First-principles data

[DFT-HSE06] cubic BN (space group F-43m), vacancy–oxygen defect pair (VN–ON), charge +1, spin 1/2, about Cs symmetry, nucleus: B with 4 N at 1.55 to 1.57 Å, 2.61 Å from the atom with the most spin, mean of 2 alike (remark: this charge is never the stable one; in a test radical the isotropic part was over 25% off the all-electron value): smallest-magnitude principal value of the ¹¹B hyperfine tensor = 4.75 MHz, principal ¹¹B hyperfine coupling constant with the second-largest absolute value = 5.10 MHz, ¹¹B hyperfine tensor eigenvalue of largest magnitude = 6.93 MHz, part of the ¹¹B hyperfine constant a_iso due to core-electron spin polarization = -0.07 MHz